## BiSbSeTe2 (R3m)
PBE+D3(BJ) results
volume per atom: 30.7 A^3/atom

## TaC (P-6m2), on the lattice of MoC
PBE+SOC results
density of states within about 0.2 eV of the Fermi energy: 0.691 states/eV per atom
avg. Fermi velocity v_F: 4.205 10⁵ m/s